{"formula": "La2Ag2Zr3O10", "sg": "#139", "xc": "PBE+U", "m_e* [mₑ]": 0.62}
{"formula": "Hf2TiCrN4", "sg": "#10", "case": "biaxial ε_∥ = -1.5%, (100) plane", "xc": "PBE", "V/N [Å³ per atom]": 10.3}
{"formula": "Zr2SiGe", "sg": "#47", "xc": "PBE", "mass density [g/cc]": 6.252, "mean distance to the closest neighbouring atom [Å]": 2.749, "a-axis length [Å]": 3.820, "cell length b [Å]": 3.955, "c [Å]": 4.977, "mean Zr-site bond distance (CN = 4) [Å]": 2.749}
{"formula": "TiZr3O8", "sg": "#38", "xc": "MACE-MPA-0 (machine-learned potential)", "formation energy [eV atom⁻¹]": -3.35}
{"formula": "beta-CuSe", "xc": "PBEsol", "a-axis length [Å]": 3.863, "cell length b [Å]": 7.007, "c [Å]": 16.82, "mass density [g/cc]": 6.236, "mean distance to the closest neighbouring atom [Å]": 2.339, "shortest Se–neighbor distance in the first coordination shell [Å]": 2.270, "lab value": "CuSe (P63/mmc): density = 6 g/cm³"}
{"formula": "MnSiSb2", "sg": "#156", "case": "biaxial ε_∥ = +3%, (0001) plane", "xc": "LDA", "magnetic moment [μ_B/atom]": 0.84}
{"formula": "BaCuSnTe4", "sg": "I-4", "xc": "PBE", "formation energy [eV atom⁻¹]": -0.50}
{"formula": "RuAl", "sg": "#198", "xc": "PET-MAD-S 1.6 (machine-learned potential)", "lowest optical phonon frequency at Γ (imaginary shown as negative) [cm⁻¹]": 107.1}
{"formula": "TiTaNi4", "sg": "F-43m", "xc": "WC", "magnetic moment [μ_B/atom]": 0.00}
{"formula": "ScGaN2", "sg": "#166", "xc": "r2SCAN", "orientationally averaged effective hole mass (harmonic average) [mₑ]": 0.631}
{"formula": "cubic perovskite CaRuO3", "xc": "LDA", "remark": "doubtful", "magnetic moment [μ_B/atom]": 0.23}
{"formula": "PtNi3GeSi3", "sg": "#6", "xc": "PBE", "V/N [Å³ per atom]": 13.5}
{"formula": "AuGaSSe", "sg": "#25", "xc": "LDA", "remark": "doubtful: it includes the strain energy of another functional's geometry", "formation energy [eV atom⁻¹]": -0.08}
{"formula": "WMoRu6", "sg": "P-6m2", "case": "+3% biaxial strain in the (0001) plane", "xc": "PBE", "D(E) averaged from about 0.2 eV below to about 0.2 eV above E_F [states/eV per atom]": 1.049}
{"formula": "cubic antiperovskite Mn3ZnC", "case": "NM calculation", "xc": "PW91", "D(E) averaged from about 0.4 eV below to about 0.4 eV above E_F [states/eV per atom]": 1.633}
{"formula": "AlBN2", "sg": "P3m1", "xc": "MACE-MPA-0+D3(BJ) (machine-learned potential)", "B_0 [GPa]": 232}